With MACE-MPA-0 (machine-learned potential), we obtain for rhombohedral CaPd₄O₈ (R-3m) ((0001)-plane biaxial strain: -3%) a mean atomic volume of 13.9 Å³/atom.
Calculations on C11b Cr₂Al with optB88-vdW yield a mean atomic volume of 12.5 Å³/atom.